Within r2SCAN+D4, aluminum telluride [P21/c, no. 14] is found to have a volume per atom of 33.7 A^3/atom. cobalt metagermanate [C2/c, no. 15] was studied in r2SCAN+U, where its magnetic moment per atom equals 0.00 μ_B/atom.